DFT results

1. trigonal ordered Sn0.375Ge0.25Si0.375 (#156): GFN1-xTB (tight binding) frequency of the lowest Γ-point optical mode (negative values denote imaginary frequencies) 14.89 cm^-1
2. cubic Ti3Rh (#221): DFT-r2SCAN crystallographic density Dx 6.424 g/cc, mean nearest-neighbour (NN) spacing 2.824 angstrom, length of lattice vector a 3.994 angstrom, average distance from the Ti site to its 12 nearest neighbors 2.824 angstrom
3. monoclinic Ga2Al4PNAs4 (#8), [001], [010] shear strain component = +4.5%: GFN1-xTB (tight binding) frequency of the lowest Γ-point optical mode (negative values denote imaginary frequencies) 53.22 cm^-1
4. orthorhombic MgZn2SeTe2 (#44): PET-OMAD-S+D3(BJ) (machine-learned potential) isotropic average of the lattice thermal conductivity tensor at 300 K 8.343 W/(m·K), direction-averaged lattice contribution to the thermal conductivity at 300 K with every element isotopically pure 8.568 W/(m·K)
5. tetragonal VAu (#129), external pressure of 8 GPa: MACE-MPA-0 (machine-learned potential) (remark: without LO-TO splitting) highest Γ-point phonon frequency 191 cm^-1
6. tetragonal CaPb4Se5 (#87): DFT-r2SCAN average ε∞ 12.95, polarization-averaged long-wavelength refractive index 3.599
7. trigonal Ni2Ga2Al (#164), (0001) in-plane biaxial strain of -1%: DFT-PBEsol calculated band gap 0.00 eV
8. monoclinic AuAsO4 (#15): DFT-r2SCAN mean interatomic distance between arsenic and its 4 nearest neighbouring atoms 1.702 angstrom
9. cubic barium aluminum tantalate (#225): DFT-HSE06 crystallographic density Dx 7.630 g/cc, mean nearest-neighbour (NN) spacing 2.146 angstrom, length of lattice vector a 7.956 angstrom, average distance from the Al site to its 6 nearest neighbors 1.976 angstrom
10. orthorhombic NdGeBi (#63): PBEsol+SOC net spin moment 1.09 μB per atom
11. monoclinic CdZn2Se3 (#9): DFT-HSE06 length of lattice vector a 7.153 angstrom, b-axis length 12.42 angstrom, lattice parameter c 7.137 angstrom, crystallographic density Dx 5.325 g/cc, mean nearest-neighbour (NN) spacing 2.496 angstrom, conventional-cell β 109.2 degrees
12. orthorhombic ordered PbSnSeS0.5Te0.5 (#47): DFT-r2SCAN highest Gamma-point phonon wavenumber of the calculated cell 148.9 cm^-1
13. orthorhombic Zr2VB4 (#71), (001) in-plane biaxial strain of +2.4%: DFT-r2SCAN longest B–X distance (X = first-shell neighbor) 1.814 angstrom, εzz (z normal to the (001) plane) -1.762 %
14. rhombohedral PdPtF6 (#148), +0.5% uniaxial deformation along [0001]: DFT-PBEsol electronic density of states near the Fermi level (within about 0.2 eV) 1.165 states/eV per atom, total energy per atom referenced to zero strain 0.029 meV/atom, longitudinal stress in uniaxial tension (+) or compression (−) 0.187 GPa
15. rhombohedral ordered YTe0.5Se0.5 (#160), uniaxial ε_[11-20] = +1.5%, ε⊥ = 0: r2SCAN+SOC electronic density of states near the Fermi level (within about 0.2 eV) 0.180 states/eV per atom
16. orthorhombic PdPtSi2 (#31), lattice parameters set to CoPtSi2 values: DFT-PBEsol λ 0.294, electronic MFP λe (T = 300 K) 11.78 nm